{"formula": "hydroxylated α-cristobalite SiO2(101) (single silanols, 4.9 OH/nm²)", "case": "O atom (in C5H14OSbSeSi; bonded to C and Sb; accepting an H bond from O) of the adsorbed product of the step O-Sb(OEt)2* + Se(SiMe3)2 → O-Sb(OEt)(Se(SiMe3))* + SiMe3(OEt) (earlier: Sb(OEt)3 binds at O-H and loses OEt as EtOH), adsorbed at an areal density of 0.61/nm²", "xc": "r2SCAN ΔSCF on r2SCAN+rVV10 geometries", "remark": "not checked against measurements; the product may have lower forms; less sure, as electrons probably drifted into a level that the hole pulls down", "core-level O 1s binding-energy shift (relative to O bonded to C and Sb in gaseous Sb(OEt)3) [eV]": 0.19, "final-state (screening) part of the O 1s shift (relative to O bonded to C and Sb in gaseous Sb(OEt)3) [eV]": -0.79}
{"formula": "amorphous In-Zn oxide (In:Zn = 1:2)", "case": "O atom (bonded to 2 In and 2 Zn; 2.85 Å from the defect) at interstitial H (charge -1; as H on metal; nearest metals In at 1.9 Å, Zn at 2.0 Å, In at 2.2 Å, In at 3.2 Å and In at 3.2 Å)", "xc": "r²SCAN", "remark": "such values missed their lab check; a learned potential made the glass; usually not the lowest form at this charge", "oxygen-17 quadrupolar coupling C_Q [MHz]": -2.47, "electric field gradient asymmetry parameter": 0.28}
{"formula": "Ta2N", "sg": "P-3m1, no. 164", "case": "isolated [0001] wire in vacuum, 0.46 nm in diameter,, 6 atoms per unit cell, composition Ta4N2", "xc": "PBEsol on rescaled r2SCAN geometries", "DOS at EF [states/(eV atom)]": 0.732}
{"formula": "the gas-phase protolysis RuF5 + CH3CH(CH3)OH → Ru(CH3CH(CH3)O)F4 + HF", "xc": "ωB97X-D3(BJ)", "r_Ru–O (new bond in product 1) [Å]": 1.78, "Mayer's bond order for the new ruthenium-oxygen bond in the first-listed product": 1.21, "Hirshfeld stockholder charge on the first product's ruthenium atom [e]": 0.95, "length of the newly formed H–F bond in the second product [Å]": 0.93, "MBO(H–F) for the new bond in the second product": 0.97}
{"formula": "InGaAs2", "case": "As primary knock-on atom (PKA), CuAu-type ordered zinc blende, 2 Ga + 2 In nearest neighbours, 144-atom supercell, 0 K, PKA ≈3° from [1-1-1] and 66° from the nearest bond, impact parameter 2.3 Å to the As atom 3.7 Å ahead along the path, single trajectory at E_PKA = 10.9 eV", "xc": "r2SCAN molecular dynamics", "t(E_pot,max) [fs]": 165.7, "displacement of the primary knock-on atom from its lattice site at maximum potential energy [Å]": 4.35, "minimum As–As pair separation r_min attained in the simulation box [Å]": 2.13, "shortest As-Ga interatomic distance in the supercell during the trajectory [Å]": 2.29, "shortest As-In interatomic distance in the supercell during the trajectory [Å]": 2.42, "minimum Ga–Ga pair separation r_min attained in the simulation box [Å]": 3.64}
{"formula": "amorphous indium zinc oxide with an atomic In:Zn ratio of 1:5", "case": "O atom (neighbours Zn at 1.94 Å (which has 4 O), Zn at 1.95 Å (4 O), In at 2.11 Å (5 O); 3.9 Å from the defect) at an O vacancy (charge 0; the missing O was bonded to 1 In and 3 Zn; nearest metals Zn at 1.6 Å, Zn at 2.1 Å, Zn at 2.3 Å, In at 2.6 Å and Zn at 3.3 Å)", "xc": "LAK with a full core hole on r2SCAN geometries", "remark": "such values missed their lab check; a learned potential made the glass", "shift in the O K-edge absorption threshold with respect to the same atom without the defect [eV]": -0.47, "E_centroid(with defect) − E_centroid(without defect) for the same atom's O K-edge absorption [eV]": 0.18}
{"formula": "O3 adsorbate on hydroxylated monoclinic ZrO2(-111) with surface densities of 2.3 nm⁻² terminal OH, 2.3 nm⁻² bridging OH and 2.3 nm⁻² H2O", "case": "molecular adsorption, coverage 0.75 nm⁻²", "xc": "RPBE-D3//r2SCAN+rVV10", "remark": "not checked against measurements", "E_ads (negative for stable adsorption) [eV]": -0.40}
{"formula": "amorphous indium gallium magnesium oxide (In:Ga:Mg = 1:1:1 in atomic ratio) with interstitial hydrogen", "case": "sample-averaged value", "xc": "r²SCAN", "remark": "a learned potential made the glass; not checked against measurements; the RPA puts such levels lower in energy", "thermodynamic transition level (+1/-1) below EC (most favorable site per charge state, only hydride configurations at q = -1) [eV]": -0.72, "E_CBM − ε(+1/-1), each charge state in its own ground-state site [eV]": -0.36}